HSE06 gives interstitial Cu at the Σ7 (321)[-111] symmetric tilt grain boundary in diamond-cubic Si (charge 0, one solute atom per 1.66 nm²) (remark: not checked against measurements) a segregation energy from an interstitial site in bulk Si (negative if bound) (most stable site) of -0.79 eV.